{"compound": "Na2CaMoF8", "space_group": "Pmmm", "method": "r2SCAN+U", "local magnetic moment on Mo [μ_B]": 1.20}
{"compound": "Y3Au2Al4", "space_group": "C2/m", "method": "DFT (r2SCAN)", "elastic stiffness constant C46 [GPa]": -3.8}
{"compound": "Li2HfSe3", "space_group": "C2/m", "method": "DFT (r2SCAN)", "hole eff. mass (b direction) [m_0]": 0.50, "hole effective mass along a [m_0]": 0.51, "effective mass of holes along c* [m_0]": 1.9}
{"compound": "AsCTiV", "space_group": "P-3m1", "method": "DFT (r2SCAN)", "average interband ε₂ between 800 and 2500 nm": 46}
{"compound": "BiF6Sc", "space_group": "R-3", "method": "DFT (r2SCAN)", "calculated band gap Eg [eV]": 5.79}
{"compound": "Pb2S4U", "space_group": "Pbam", "method": "r2SCAN+rVV10", "effective electron mass in the c direction [m_0]": 2.2, "electron m* (∥ b) [m_0]": 2.2, "electron effective mass along the a axis [m_0]": 5.3}
{"compound": "CdFr2S2", "space_group": "Ibam", "method": "r2SCAN+rVV10", "electric field gradient (EFG) Vzz at francium nuclei [×10²¹ V/m²]": -11.9, "asymmetry parameter of the electric field gradient at Fr": 0.65, "electric field gradient (EFG) Vzz at cadmium nuclei [×10²¹ V/m²]": -3.94, "asymmetry parameter of the electric field gradient at Cd": 0.15, "electric field gradient (EFG) Vzz at sulfur nuclei [×10²¹ V/m²]": -6.29, "asymmetry parameter of the electric field gradient at S": 0.08}
{"compound": "GaNbO4", "space_group": "Pnc2", "method": "DFT (r2SCAN)", "number of 2p electrons per oxygen atom in filled states": 4.9, "VBM-referenced center of mass of the occupied O 2p partial DOS [eV]": -2.52}